cubic AsB, interstitial H atom (H_i), charge -1, C3v symmetry
functional: RPBE at r²SCAN's lattice
H-B bond distance at the defect in the 64-site cell with one k-point: 1.224 Å